Computed values

formula; symmetry; method; result
W₂AcRbO₈; No. 12; r2SCAN; CBM effective mass 8.40 m_0
Pt₂CoSe₆; No. 12; r²SCAN+rVV10; "color coordinate L* 72; CIELAB red-green coordinate a* -2; CIE 1976 b* coordinate -2; C*_ab 3"